CsKGa2Pb2 in P4mm, #99 was studied in HSE06 (remark: doubtful: it relaxed to a cell whose proportions differ from the given one's by over 8%), where its formation energy equals -0.2 eV/atom.
ordered CdS0.2Se0.8 in I-4, #82 was studied in SCAN+rVV10 (remark: doubtful: it includes the strain energy of another functional's geometry), where its formation energy equals -0.7 eV/atom.
Within MS-PBEl, V3Ru in Immm, #71 is found to have a formation energy of -0.4 eV/atom.
ScBiS3 in P21/m, #11 was studied in PBEsol, where its formation energy equals -1.2 eV/atom.
Cs2ScAlTe4 in C2 was studied in LDA, where its formation energy equals -1.0 eV/atom.
Within HSE06, Au4Sn3GeAs4 in P1 is found to have a formation energy of -0.1 eV/atom.
Within PBEsol, Ta3AlB8 in P6/mmm, #191 is found to have a formation energy of -0.5 eV/atom.
Within r2SCAN, Zr6PtAl2 in P-62m, #189 is found to have a formation energy of -0.6 eV/atom.
Within PBEsol, Sc4Nb3Se in Cmmm is found to have a formation energy of 0.2 eV/atom.
Within BEEF-vdW, Ba2Ag5BiSe5S in Cm is found to have a formation energy of -0.8 eV/atom.
Within vdW-DF-cx, MoNb3C2N2 in P3m1, #156 (remark: doubtful: it includes the strain energy of another functional's geometry) is found to have a formation energy of -0.9 eV/atom.
Within GAM, CsRbHOCl in P1, #1 is found to have a formation energy of -1.5 eV/atom.
Al5Ge in Cmmm, #65 was studied in r²SCAN+D3(BJ), where its formation energy equals 0.1 eV/atom.
RhAl7 in P4/mmm, #123 was studied in HSE06, where its formation energy equals -0.3 eV/atom.
KGeTaO5 in C2/c, #15 was studied in MACE-MPA-0 (machine-learned potential), where its formation energy equals -2.5 eV/atom.
Sc2InAl2N5 in R-3m, #166 was studied in PBEsol, where its formation energy equals -1.2 eV/atom.
Within PBEsol, Li2CsCl3 in Immm is found to have a formation energy of -1.9 eV/atom.
CuY3N2S2 in P-4m2, #115 was studied in PBEsol, where its formation energy equals -1.4 eV/atom.
Within LDA, ordered SnSe1.75S0.25 in R3m, #160 is found to have a formation energy of -0.3 eV/atom.
Within LDA, Cd2SPo in I-42d, #122 is found to have a formation energy of -0.4 eV/atom.
Within mBEEF, HfZrInN in P-3m1 is found to have a formation energy of -1.1 eV/atom.
Ca2MgNP in P4/mmm was studied in SevenNet-0 (machine-learned potential), where its formation energy equals -0.9 eV/atom.
Na2ZnGeTe4 in I-4, #82 was studied in r²SCAN+rVV10 (remark: doubtful: it includes the strain energy of another functional's geometry), where its formation energy equals -0.6 eV/atom.
Within r2SCAN, TiVGe4 in F222, #22 is found to have a formation energy of -0.2 eV/atom.